First-principles data

compound & symmetry & theory & calculated offset of the absorption onset above the band gap [eV] & photon energy at which the direct absorption coefficient reaches 10 μm⁻¹ [eV] & absorption coefficient at 589 nm from direct transitions [per μm] & η$_{max}$ of an ideal 0.5 μm thick solar cell (direct transitions only) [%] \\
\hline
CuMg$_{14}$AlO$_{16}$ & No. 123 & r2SCAN shifted to the HSE06 gap & 1.86 & 7.02 & 0.00 & 0.1 \\